When tetragonal As3Be4Cs in P4/mmm (-3% uniaxial strain along [001]) is calculated with DFT-r2SCAN (remark: doubtful), the conduction-band effective mass is 0.26 m_e. We ran vdW-DF-cx on orthorhombic Ge4Na2O9 in Pca2_1 and found that its conduction-band effective mass is 0.38 m_e. We ran DFT-PBEsol on orthorhombic Mg2O4Ti in Imma (-2.4% biaxial strain in the (010) plane, other dimensions held) and found that its conduction-band effective mass is 1.63 m_e. When monoclinic FPS3 in Pc is calculated with DFT (LDA), the conduction-band effective mass is 1.84 m_e. We ran r2SCAN+rVV10 on triclinic C12H12N2Te2 in P-1 and found that its conduction-band effective mass is 1.21 m_e. We ran TASK on CsK2TlCl4 in P2/m (+1.5% biaxial strain in the (010) plane) and found that its conduction-band effective mass is 1.80 m_e. We ran HSEsol on cubic BiCsNa2 in Fm-3m and found that its conduction-band effective mass is 0.05 m_e. When hexagonal NaNbS2 in P-6m2 (-3% biaxial strain in the (0001) plane) is calculated with LDA+SOC, the conduction-band effective mass is 0.45 m_e. When TlTaO4 in P2/c is calculated with vdW-DF3-opt2, the conduction-band effective mass is 0.61 m_e. We ran HSE06+D3 on triclinic C10H10O4Te2 in P-1 (at 1 GPa) and found that its conduction-band effective mass is 1.16 m_e. When tetragonal Al4AsInP4 in I-4 is calculated with DFT (LDA) (remark: doubtful), the conduction-band effective mass is 0.32 m_e. When tetragonal Cd4Se5Sn in I-4 (on the lattice of Cd4ZnSe5) is calculated with DFT-PBEsol, the conduction-band effective mass is 0.48 m_e.